* osmium(IV) bromide (010) [Pbca], terminated by half a plane of Br, with half a plane of Br and Os beneath: r2SCAN+rVV10 local magnetic moment of the topmost Os atoms 1.09 μ_B
* orthorhombic dicobalt silicide (100), Co-terminated, with Co and Si beneath: DFT-r2SCAN local magnetic moment of the topmost Co atoms 1.67 μ_B
* Mn5Ir [Cmmm], (131) surface, ending in Mn5Ir over Mn5Ir: DFT-r2SCAN local magnetic moment of the topmost Mn atoms 3.96 μ_B
* europium(III) tungstate (001) [C2/c], O-terminated, with WO beneath: DFT-r2SCAN local magnetic moment of the topmost Eu atoms 5.98 μ_B
* C24H24Cl6Cu2N4O8 [P-1], (01-1) surface, ending in Cl over HCl, Cl, half a plane of C2H2, CH2 and H: r2SCAN+rVV10 local magnetic moment of the topmost Cu atoms 0.67 μ_B
* hcp holmium (0001) [P63/mmc], Ho-terminated, with Ho beneath: DFT-r2SCAN (remark: 4f moments left out) local magnetic moment of the topmost Ho atoms 0.17 μ_B
* ZnMnSiO4 [Cmcm], (110) surface, ending in half a plane of Mn over 3 O: r2SCAN+U local magnetic moment of the topmost Mn atoms 3.90 μ_B
* Ba2MnIr3O12 [R-3m], (0001) surface, ending in half a plane of Mn over Ba: DFT-r2SCAN local magnetic moment of the topmost Mn atoms 2.27 μ_B, local magnetic moment of the topmost Ir atoms 0.45 μ_B